First-principles data

With optB88-vdW, we obtain for LiCrS2 (space group #12) (remark: doubtful: it includes the strain energy of another functional's geometry) a formation enthalpy of -1.18 eV/atom.

With RPA@r²SCAN, we obtain for MgTaCoAu (space group #99) a formation enthalpy of -0.13 eV/atom.

With DFT-PBEsol, we obtain for ScCu3AlO6 (space group #160) a formation enthalpy of -1.71 eV/atom.

With SCAN, we obtain for AlGaO3 (space group C2/c) (remark: doubtful: it includes the strain energy of another functional's geometry) a formation enthalpy of -2.76 eV/atom.